Task: estimate the DFT (PBE) result for SnSi3 [P-4m2] (+1.5% biaxial strain in the (001) plane).
Answer: strain-induced change in total energy 4.062 meV/atom and average in-plane normal stress (+ tensile, − compressive) 1.802 GPa

Task: estimate the MACE-MPA-0 (machine-learned potential) result for WVN2 [P63/mmc, no. 194] (+1.2% [11-20] uniaxial strain).
Answer: strain-induced change in total energy 1.865 meV/atom and uniaxial stress (tension positive) 5.256 GPa

Q: What does PET-OMat-S (machine-learned potential) give for Ca3P2 (tricalcium diphosphide) [P-3m1, no. 164] (+1% [11-20] uniaxial strain) (remark: doubtful: it relaxed to a cell whose proportions differ from the given one's by over 8%)?
A: The strain-induced change in total energy is 0.330 meV/atom and the uniaxial stress (tension positive) is 0.410 GPa.

Task: estimate the DFT (PBEsol) result for In2AlAsSb2 [P3m1, no. 156] (-0.8% isotropic strain within the (0001) plane).
Answer: strain-induced change in total energy 1.206 meV/atom and average in-plane normal stress (+ tensile, − compressive) -0.796 GPa